1. BaMn6O12 (C2/m): r2SCAN+U stiffness coefficient c11 214 GPa, stiffness coefficient c12 77.2 GPa, stiffness coefficient c13 113 GPa, stiffness coefficient c22 343 GPa, stiffness coefficient c23 98.7 GPa, stiffness coefficient c33 236 GPa
2. triclinic C11H8CdClN3S (P-1): r2SCAN+rVV10 stiffness coefficient c11 16.1 GPa, stiffness coefficient c12 13.6 GPa, stiffness coefficient c13 7.7 GPa, stiffness coefficient c22 39.6 GPa, stiffness coefficient c23 13.6 GPa, stiffness coefficient c33 42.9 GPa
3. Nd2Ni12P7 (P-6): r²SCAN stiffness coefficient c11 295 GPa, stiffness coefficient c12 135 GPa, stiffness coefficient c13 115 GPa, stiffness coefficient c33 269 GPa, stiffness coefficient c44 73.0 GPa
4. Pd8AgBi2 (Immm): r²SCAN stiffness coefficient c44 57.2 GPa, stiffness coefficient c55 47.5 GPa, stiffness coefficient c66 47.2 GPa
5. Co2AlGe2 (P-3m1): r²SCAN stiffness coefficient c11 237 GPa, stiffness coefficient c12 80.4 GPa, stiffness coefficient c13 102 GPa, stiffness coefficient c33 368 GPa, stiffness coefficient c44 60.2 GPa, stiffness coefficient c14 8.6 GPa
6. orthorhombic Sc4B3C4 (Cmmm): r²SCAN stiffness coefficient c44 8.8 GPa, stiffness coefficient c55 136 GPa, stiffness coefficient c66 11.6 GPa
7. monoclinic calcium silicon nitride (P21/c): r²SCAN stiffness coefficient c44 52.6 GPa, stiffness coefficient c55 59.7 GPa, stiffness coefficient c66 28.8 GPa, stiffness coefficient c15 12.5 GPa, stiffness coefficient c25 11.7 GPa, stiffness coefficient c35 -30.5 GPa
8. Li3TaO4 (I4/mmm): r²SCAN stiffness coefficient c11 397 GPa, stiffness coefficient c12 93.4 GPa, stiffness coefficient c13 51.1 GPa, stiffness coefficient c33 109 GPa, stiffness coefficient c44 108 GPa, stiffness coefficient c66 126 GPa
9. monoclinic bismuth tin sulfide (Bi2SnS4) (C2/m): r2SCAN+rVV10 stiffness coefficient c11 54.6 GPa, stiffness coefficient c12 32.9 GPa, stiffness coefficient c13 27.7 GPa, stiffness coefficient c22 88.0 GPa, stiffness coefficient c23 32.6 GPa, stiffness coefficient c33 72.1 GPa
10. Sc5Cl8 (C2/m): r2SCAN+rVV10 stiffness coefficient c44 24.8 GPa, stiffness coefficient c55 16.4 GPa, stiffness coefficient c66 21.6 GPa, stiffness coefficient c15 -1.1 GPa, stiffness coefficient c25 2.4 GPa, stiffness coefficient c35 -5.9 GPa
11. GdNiAl2 (Cmcm): r²SCAN stiffness coefficient c44 56.1 GPa, stiffness coefficient c55 98.2 GPa, stiffness coefficient c66 46.5 GPa
12. orthorhombic erbium iron germanide (ErFe4Ge2) (Pnnm): r²SCAN stiffness coefficient c44 53.2 GPa, stiffness coefficient c55 105 GPa, stiffness coefficient c66 78.4 GPa